Computed values

compound & space group & case & theory & remark & result \\
\hline
Al1 Co1 Li1 Nb1 & F$\bar{4}$3m & - & PBEsol & without LO-TO splitting & ω$_{max}$(Γ) 507 1/cm \\
Cr1 Fe1 Ga1 Ru1 & F$\bar{4}$3m & cell parameters taken from CrRuFeAl & r2SCAN & - & density of states within about 0.2 eV of the Fermi energy 0.753 states/eV per atom; average v$_F$ 2.124 10⁵ m/s; spin polarization near the Fermi level -34.48 %; largest atomic spin magnetic moment 2.354 Bohr magnetons \\
Mg2 S3 Te1 Zn2 & Cm & - & DD-r2SCANH & - & computed energy band gap 3.0 eV \\
Sc2InSe & P63/mmc & - & HSE06 & - & average volume per atom 22 Å^3/atom \\
Cu1 I6 Rh1 & C2/m & - & r2SCAN+D3(BJ) & - & density of states within about 0.2 eV of the Fermi energy 0.655 states/eV per atom \\
Hf1 Po1 Se4 & P2/m & - & r2SCAN+rVV10 & - & average volume per atom 28 Å^3/atom \\
K2InBr4Cl & I4mm & - & PET-OMat-S (machine-learned potential) & without LO-TO splitting & ω$_{max}$(Γ) 302 1/cm \\
Na4SrCS & P-6m2 & - & MACE-MPA-0 (machine-learned potential) & doubtful: it relaxed to a cell whose proportions differ from the given one's by over 8% & ΔE$_f$ 0.1 eV/atom \\